Simulation summary

r²SCAN predicts that a trigonal FrK2H3(11-20) slab (P-3m1, No. 164) (8.3 Å thick layer) has an ionisation energy of 3.40 eV.

SevenNet-0 (machine-learned potential) gives a hexagonal Ta2RuAl3(10-10) slab (P63/mmc, No. 194) (4.4 Å thick layer) a surface formation energy of 1.72 J m⁻².

HSE predicts that the (100) surface of LaSnO (P4/nmm) (8.1 Å film) (remark: doubtful: it includes the strain energy of another functional's geometry) has a surface formation energy of 0.63 J m⁻².

GGA-PBEsol gives the (100) surface of Rh3Cu7 (C2/m) (12.9 Å film) a WF of 4.48 eV.

GGA-PBEsol gives neutral antisite Mg on the Pd sublattice (5-fold site) in tetragonal Sr2MgPd3Ge4 (P-4m2, No. 115) (cell size N_atoms = 30) a DOS near EF (about ±0.4 eV) of 0.468 states/eV per atom.

r²SCAN predicts that a tetragonal Cs2MoOF5(100) slab (I4mm, No. 107) (12.9 Å thick layer) has a surface formation energy of 0.14 J m⁻².

HSE gives the neutral Sn vacancy (next to 4 Ge) in monoclinic SnGe3 (C2/m, No. 12) (32-atom host supercell, Sn-rich regime) (remark: doubtful: it includes the strain energy of another functional's geometry) a formation enthalpy of 2.99 eV.

v2-sregTM predicts that a neutral Ge-on-Cu antisite (site 1 of 3) in Cu5Ge (Cmmm) (36-atom cell) has a DOS near EF (about ±0.4 eV) of 0.291 states/eV per atom.

PET-OMat-S (machine-learned potential) predicts that a tetragonal ErTiSi(001) slab (P4/nmm, No. 129) (7.5 Å thick layer) has a surface formation energy of 0.58 J m⁻².

HISS predicts that the (100) surface of K2CaSn2S4 (C2/m) (19.5 Å film) has an electron affinity (EA) of 2.63 eV.

GGA-PBEsol gives P-site Si (site 3 of 4) in trigonal In2PAs (P3m1, No. 156) (site fraction 1/12) a calculated HOMO-LUMO energy gap ΔEHL of 0.000 eV.

HSE predicts that orthorhombic yttrium orthoaluminate (YAlO3) (Pmc21, No. 26) has a lattice constant a of 3.452 angstrom, a length of lattice vector b of 5.703 angstrom, a c lattice constant of 5.543 angstrom, a ρ of 4.987 g/cm^3, an average nearest-neighbor distance of 1.910 angstrom and a minimum nearest-neighbour distance of 1.785 angstrom. Experiment gives YAlO3 (perovskite, Pnma) a density of 5.37 g/cm³ (single crystal).